Zr4As3PTe2Se2 (P1) was studied in HSE06, where its calculated band gap equals 0.00 eV.